{"compound": "the reaction HI* → H* + I* on Mo(110) precovered with 10.7 O per nm²", "system": "1.12 nm² cell", "method": "RPBE//rev-vdW-DF2", "remark": "not checked against measurements; the layer rearranges into a lower form than its reference; the layer has a lower arrangement that the search missed", "reaction energy E_rxn, non-interacting separate adsorbates [eV]": -1.52}
{"compound": "bare Ru(0001) surface", "system": "reaction Hf(MeCp)2Me(OMe) → Hf(MeCp)2(OMe)* + Me* (Hf(MeCp)2Me(OMe) = methoxo(methyl)bis(methylcyclopentadienyl)hafnium) at a full inhibitor layer of 3-hexyne (bound by hexyne → C6H9* + ½ H2; 3.2 per nm²), less one molecule per cell,, supercell area of 1.57 nm²", "method": "optB88-vdW//r²SCAN+rVV10", "remark": "not checked against measurements; a product has no bond to the surface, and might desorb", "E(adsorbed products) − E(separated reactants) [eV]": 0.14}